Computed values

Crystal	Space group	Case	Theory	Quadrupole coupling eQVzz/h of ²⁷Al [MHz]	Net spin on the atom (in its Voronoi cell) [electrons]
α-aluminum(III) oxide	-	Hf–Hf complex (Hf_Al–Hf_Al), charge -1, spin 1/2, about Ci symmetry, nucleus: Al with 6 O at 1.84 to 2.00 Å, 2.91 Å from the atom with the most spin, mean of 2 alike	DD-PBE0 on HSE06 geometries	2.76	0.003
wurtzite AlN	P63mc	Mg on Al's site next to Zr on Al's site, charge +1, spin 1/2, about Cs symmetry, nucleus: Al with 4 N at 1.89 to 1.90 Å, 2.85 Å from the atom with the most spin	r2SCAN on HSE06 geometries	1.37	-0.004